formula  space group  theory  result
Ba3InP3  Cmce, orthorhombic  r2SCAN+rVV10  mean Bader basin volume (Ba) 29.6 Å³; mean Bader basin volume (In) 19.1 Å³; mean Bader basin volume (P) 38.9 Å³
ScMnFe  Imma  DFT-r2SCAN  mean Bader basin volume (Sc) 11.5 Å³; mean Bader basin volume (Mn) 17.1 Å³; mean Bader basin volume (Fe) 17.9 Å³
Fe6RhIr3  P2_1/m, monoclinic  DFT-r2SCAN  mean Bader basin volume (Fe) 10.3 Å³; mean Bader basin volume (Rh) 16.3 Å³; mean Bader basin volume (Ir) 18.1 Å³
La3ZnN  R-3c, rhombohedral  r2SCAN+rVV10  mean Bader basin volume (La) 25.8 Å³; mean Bader basin volume (Zn) 35.1 Å³; mean Bader basin volume (N) 15.1 Å³
Ga5Sn2  C2/m, monoclinic  DFT-r2SCAN  mean Bader basin volume (Ga) 19.8 Å³; mean Bader basin volume (Sn) 26.5 Å³
C10H24Br6Ga2P2  P-1, triclinic  r2SCAN+rVV10  mean Bader basin volume (Ga) 12.8 Å³; mean Bader basin volume (C) 10.5 Å³; mean Bader basin volume (P) 11.2 Å³; mean Bader basin volume (H) 6.5 Å³; mean Bader basin volume (Br) 40.6 Å³
Gd2CoSi2  C2/m, monoclinic  DFT-r2SCAN  mean Bader basin volume (Gd) 18.5 Å³; mean Bader basin volume (Co) 15.6 Å³; mean Bader basin volume (Si) 22.0 Å³
magnesium telluride  P6_3/mmc, hexagonal  r2SCAN+rVV10  mean Bader basin volume (Mg) 6.7 Å³; mean Bader basin volume (Te) 45.3 Å³
RbHg2InCl8  P-1  r2SCAN+rVV10  mean Bader basin volume (Rb) 29.2 Å³; mean Bader basin volume (Hg) 23.9 Å³; mean Bader basin volume (In) 13.7 Å³; mean Bader basin volume (Cl) 30.7 Å³
Na2SrUTe4  I-4m2, tetragonal  r2SCAN+rVV10  mean Bader basin volume (Na) 10.3 Å³; mean Bader basin volume (Sr) 19.5 Å³; mean Bader basin volume (U) 23.7 Å³; mean Bader basin volume (Te) 50.4 Å³
PaVI6  P-31m, trigonal  r2SCAN+U+rVV10  mean Bader basin volume (Pa) 22.2 Å³; mean Bader basin volume (V) 13.2 Å³; mean Bader basin volume (I) 48.1 Å³
CsTmZnSe3  Cmcm, orthorhombic  r2SCAN+rVV10  mean Bader basin volume (Cs) 37.0 Å³; mean Bader basin volume (Tm) 14.9 Å³; mean Bader basin volume (Zn) 14.0 Å³; mean Bader basin volume (Se) 35.8 Å³
La3Rh4Ge4  Immm  DFT-r2SCAN  mean Bader basin volume (La) 21.4 Å³; mean Bader basin volume (Rh) 21.3 Å³; mean Bader basin volume (Ge) 19.0 Å³
Hf3CS3  P2_1/m, monoclinic  DFT-r2SCAN  mean Bader basin volume (Hf) 12.2 Å³; mean Bader basin volume (C) 15.0 Å³; mean Bader basin volume (S) 24.0 Å³
La2Rh3IrSi4  P-4m2, tetragonal  DFT-r2SCAN  mean Bader basin volume (La) 19.7 Å³; mean Bader basin volume (Rh) 20.0 Å³; mean Bader basin volume (Ir) 22.4 Å³; mean Bader basin volume (Si) 13.4 Å³
Cd3Tl2Sb3  C2/m, monoclinic  r2SCAN+rVV10  mean Bader basin volume (Cd) 23.4 Å³; mean Bader basin volume (Tl) 29.9 Å³; mean Bader basin volume (Sb) 34.5 Å³
Pt4Cu3Al  I4/mmm, tetragonal  DFT-r2SCAN  mean Bader basin volume (Pt) 18.4 Å³; mean Bader basin volume (Cu) 10.1 Å³; mean Bader basin volume (Al) 4.7 Å³
La4MgPd  F-43m, cubic  DFT-r2SCAN  mean Bader basin volume (La) 32.3 Å³; mean Bader basin volume (Mg) 30.9 Å³; mean Bader basin volume (Pd) 31.8 Å³
C3H7N3O5  C2/c, monoclinic  r2SCAN+rVV10  mean Bader basin volume (C) 3.9 Å³; mean Bader basin volume (H) 2.0 Å³; mean Bader basin volume (O) 17.5 Å³; mean Bader basin volume (N) 12.7 Å³
CrRuIr2  P4/mmm, tetragonal  DFT-r2SCAN  mean Bader basin volume (Cr) 9.0 Å³; mean Bader basin volume (Ru) 13.6 Å³; mean Bader basin volume (Ir) 16.1 Å³
Bi2AuO5  P4/ncc, tetragonal  DFT-r2SCAN  mean Bader basin volume (Bi) 16.2 Å³; mean Bader basin volume (Au) 14.8 Å³; mean Bader basin volume (O) 12.2 Å³
Sc2TiIr3  P4/mmm, tetragonal  DFT-r2SCAN  mean Bader basin volume (Sc) 9.6 Å³; mean Bader basin volume (Ti) 8.6 Å³; mean Bader basin volume (Ir) 22.9 Å³
Cr5Rh6As  Immm, orthorhombic  DFT-r2SCAN  mean Bader basin volume (Cr) 10.4 Å³; mean Bader basin volume (Rh) 16.5 Å³; mean Bader basin volume (As) 13.4 Å³
Hf3Fe2Zn  P4/mmm, tetragonal  DFT-r2SCAN  mean Bader basin volume (Hf) 14.8 Å³; mean Bader basin volume (Fe) 17.7 Å³; mean Bader basin volume (Zn) 18.7 Å³